{"compound": "hexagonal Ir5Ni", "space_group": "P-6m2", "system": "at the lattice parameters of NiCu5", "method": "HSE06", "calculated electronic band gap [eV]": 0.00}
{"compound": "cubic TaBaO3", "space_group": "Pm-3m", "method": "PBEsol", "calculated electronic band gap [eV]": 0.00}
{"compound": "MgLiCuSnS4", "space_group": "I-4", "system": "+2% biaxial strain in the (001) plane", "method": "RS-DDH+SOC", "calculated electronic band gap [eV]": 2.41}
{"compound": "Zn2SeTe", "space_group": "P-4m2", "system": "+1.5% uniaxial strain along [001]", "experimental value": "unstrained ZnSe0.5Te0.5 (alloy, F-43m): band gap = 2.3 eV", "method": "HSE03", "calculated electronic band gap [eV]": 1.72}